Calculated properties

PET-MAD-S 1.6+D3(BJ) (machine-learned potential) predicts that cinnabar-type CdTe (-0.5% uniaxial strain along [1-100]) has a minimum optical phonon frequency ω_min at the Γ point (imaginary modes negative) of 22.71 cm-1. PBEsol+SOC gives blue gold (AuIn₂) (-0.8% uniaxial strain along [111]) an average DOS within approximately ±0.2 eV of the Fermi level of 0.343 states/eV per atom, a ⟨vF⟩ of 10.94 10⁵ m/s, an E_strain of 0.238 meV per atom and a uniaxial stress (tension positive) of -0.488 GPa.